Fe4CoSb4 (I4/m) | a learned potential, on slabs that it relaxed and DFT didn't | area-weighted surface energy of the Wulff shape (MLIP-relaxed slabs, no DFT relaxation): 0.82 J m-2 | area fraction of the dominant facet family in the Wulff shape (MLIP-relaxed slabs, no DFT relaxation): 60 % | flatness of the equilibrium crystal shape from slabs relaxed with a machine-learning potential rather than DFT: 1 | equilibrium crystal shape (ECS) elongation from MLFF-relaxed slabs without DFT relaxation: 1.93 | equilibrium morphology sphericity (slabs optimised by ML potential, not by DFT): 0.87